[HSE] HfZrTiN3 (P-6m2), Sn substituting for Hf (site 1 of 2), 1 in 8: N(E) within ~0.4 eV of EF = 0.226 states/eV per atom
[rev-vdW-DF2] Hf₆CuGa₂ (P-62m), V(Ga)⁰ center, 27-atom cell: N(E) within ~0.4 eV of EF = 0.982 states/eV per atom
[r²SCAN] TiRuPtAl (P4mm): heat of formation = -0.96 eV atom⁻¹
[r²SCAN] SnGe10Si (P3m1), neutral Ge vacancy (site 9 of 10), 48-atom cell (remark: doubtful): total magnetization of the cell = 0.222 Bohr magnetons, maximum site-projected spin moment = 0.052 Bohr magnetons
[SevenNet-0 (machine-learned potential)] NbWMoCu (F-43m), Co substituting for Cu, 1 in 8: ΔE_sub = -0.54 eV
[HSE] (010) TiRu₃P₂ surface (Pmc2₁), 13.6 Å film (remark: doubtful: it includes the strain energy of another functional's geometry): E_surf = 2.48 J m-2
[GGA-PBEsol] La2Pd6Sn (P-3m1), (10-11) surface, 15.4 Å film: work function = 2.91 eV
[WC] Ag3TeSeS2F (Cm): calculated electronic band gap = 0.86 eV
[r²SCAN] Pt2NiAl4 (R-3m), (10-10) surface, 3.6 Å film: mean NN distance = 2.418 angstrom, geometric slab thickness excluding atomic radii = 2.607 angstrom, shortest interatomic distance = 2.334 angstrom
[GGA-PBEsol] Nb₆CN₅ (P-6m2), Sn(Nb) center (site 1 of 3), 1 in 24: N(E) within ~0.4 eV of EF = 0.324 states/eV per atom
[HSE] Mn₅BeTe₆ (Cm) (remark: not the ground state): transverse sound velocity vt of the polycrystalline aggregate = 1.811 km s⁻¹, ΘD (elastic) = 192.8 K
[r²SCAN+SOC] (100) CaPt₂AlSi surface (P4/nmm), 4.1 Å film (remark: doubtful): N(E) within ~0.2 eV of EF = 0.351 states/eV per atom
[TASK] CaInClBr₂ (Cmcm), V(Cl)⁰ center, 30-atom cell: total magnetization of the cell = 1 Bohr magnetons, maximum site-projected spin moment = 0.116 Bohr magnetons
[r²SCAN] Ti₅Si₃O (P6₃/mcm), V(Si)⁰ center, 36-atom cell: average outward relaxation of the first-neighbor shell around the defect = -0.018 angstrom, largest displacement of a host atom = 0.117 angstrom
[HSE] In₃GaAl₃P₇ (Cm), V(P)⁰ center (site 7 of 7), 42-atom cell (remark: doubtful): total magnetization of the cell = 0.500 Bohr magnetons, maximum site-projected spin moment = 0.038 Bohr magnetons
[vdW-DF3-opt1] V₂NiCu (P4/mmm): N(E) within ~0.2 eV of EF = 0.965 states/eV per atom, mean Fermi speed = 3.353 10⁵ m/s
[AM05] MgHg3STe3 (Amm2) (remark: doubtful: it includes the strain energy of another functional's geometry): heat of formation = -0.28 eV atom⁻¹
[optB86b-vdW] CaTi2WO8 (C2/m), (100) surface, 3.5 Å film (remark: doubtful: it includes the strain energy of another functional's geometry): E_surf = 1.69 J m-2
[DFT-LDA] SrHfP2 (R3m), (11-20) surface, 9.6 Å film: N(E) within ~0.2 eV of EF = 0.231 states/eV per atom
[GGA-PBEsol] CaTeO₄ (Pbcn), Cu(Ca) center, 1 in 8: total magnetization of the cell = 1 Bohr magnetons, maximum site-projected spin moment = 0.609 Bohr magnetons
[r²SCAN] KNaTeBr₆ (P312), Liᵢ⁰ center, 27-atom cell: largest displacement of a host atom = 0.417 angstrom
[SevenNet-0 (machine-learned potential)] MgRh2NiC (P4/mmm), neutral Mg vacancy, 30-atom cell, from the pure elements: energy of formation = 2.86 eV
[SevenNet-l3i5 (machine-learned potential)] La₄Ni₅PtMn₂Si₈ (I-42m): compression modulus = 104 GPa
[r²SCAN] (0001) Sc₃Zr surface (P6₃/mmc), 5.1 Å film: work function = 3.74 eV
[M06-SX] Bi₃O₅ (P-1), Sn(Bi) center (site 1 of 4), 1 in 12: calculated HOMO-LUMO gap = 1.254 eV, total magnetization of the cell = 1 Bohr magnetons, maximum site-projected spin moment = 0.190 Bohr magnetons
[SevenNet-0 (machine-learned potential)] TiTaMoCo (F-43m): cell volume per atom = 15.1 A^3/atom
[GGA-PBEsol] (11-20) RbMgIrCl₆ surface (P312), 12.5 Å film: E_surf = 0.41 J m-2
[r²SCAN] (010) FeCo₂B surface (Pnma), 9.8 Å film: net magnetization = 1.43 μ_B/atom
[optB86b-vdW] ScRu₂P₂ (I4/mmm), V(Sc)⁰ center, 25-atom cell: N(E) within ~0.4 eV of EF = 0.412 states/eV per atom
[HSE] (10-10) Sc₂Pd₃Al surface (P-3m1), 11.7 Å film (remark: doubtful: it includes the strain energy of another functional's geometry): E_surf = 1.51 J m-2
[N12] Cd₃Zn₅S₅Se₃ (Cm), As(Se) center (next to 2 Cd and 2 Zn), 1 in 6: calculated maximum bandgap in the neighbourhood of the Fermi energy = 0.871 eV, calculated HOMO-LUMO gap = 0.000 eV
[SevenNet-0 (machine-learned potential)] NbW₂Ge₂Si₄ (Fmm2), Mn(Nb) center, 1 in 4: ΔE_sub = 1.10 eV